Calculated properties

crystal  system  functional  remark  TS energy shift, covered minus clean surface, gas-referenced [eV]
H abstraction from HCOOH* forming HCOO* and H* on Rh(111) functionalized with 1.9 acac per nm²  1.57 nm² cell, acac: acetylacetonate  optB88-vdW//rev-vdW-DF2  the same calculation in rev-vdW-DF2 missed its lab check on clean surfaces' barriers; the clean surface's value is doubtful; the clean surface's cell may differ in width  -0.24